Computed values

Crystal & Symmetry & Case & Method & Remark & Result & experiment \\
\hline
FeAu2Ni & #123 & - & GGA-PBE & not the ground state & total magnetic moment per atom 0.95 μB per atom & - \\
B2NSb & #187 & - & optB88-vdW & - & V/N 16.2 A^3/atom & - \\
Hf4VN5 & #166 & - & PET-OMat-S (machine-learned potential) & - & minimum optical phonon frequency ω_min at the Γ point (imaginary modes negative) 79.14 cm^-1 & - \\
Fe2SiO4 & #121 & cell parameters taken from Cu2SiO4 & GGA-PBE & - & average DOS within approximately ±0.2 eV of the Fermi level 0.530 states/eV per atom; spin polarization near E_F -93.80 %; highest spin moment of any atom 3.669 Bohr magnetons & unstrained Fe2SiO4 (fayalite, Pnma): ordered moment 3.88 μB (for Fe, 10 K, M1 site, canted, neutron diffraction) \\
LaGdB8C4 & #139 & - & PET-OMat-S (machine-learned potential) & - & elastic stiffness c44 66.66 GPa & - \\
21R-SiC & R3m & +0.75% uniaxial strain along [1-100] & PET-MAD-S 1.6 (machine-learned potential) & - & ΔE vs. the undeformed cell 0.769 meV/atom; uniaxial stress (+ tensile, − compressive) 3.175 GPa & - \\
WMoTe4 & - & ultrathin sheet & GGA-PBEsol & - & EA 3.67 eV & - \\
GeSi3O8 & #12 & under biaxial strain of -1% in the (010) plane & r2SCAN meta-GGA & - & longest Ge bond length in the first coordination shell 1.870 Å; lattice strain perpendicular to the (010) planes 0.559 % & - \\
CdHgSSe & #160 & +2.4% [0001] uniaxial strain, lateral dimensions fixed & LAK & - & ΔE vs. the undeformed cell 4.170 meV/atom; uniaxial stress (+ tensile, − compressive) 2.023 GPa & - \\
RuCoNiSi6 & #156 & under biaxial strain of -1.5% in the (0001) plane & DFT-LDA & doubtful & ΔE vs. the undeformed cell 5.299 meV/atom; average in-plane stress (tensile positive) -2.527 GPa & - \\
eta-Cu2In & #194 & - & r2SCAN meta-GGA & - & a-axis length 4.419 Å; lattice constant c 5.291 Å; crystal density 8.978 g cm⁻³; average nearest-neighbor distance 2.583 Å; minimum first-shell coordination distance d_min of In 2.551 Å; longest In bond length in the first coordination shell 2.874 Å & a = 4.27, c = 5.24 Å (NiAs type, composition may deviate from nominal) \\
PtPd2Ni3Si3 & Pm & -1% biaxial strain in the (001) plane & r2SCAN+rVV10 & - & average DOS within approximately ±0.2 eV of the Fermi level 0.216 states/eV per atom & - \\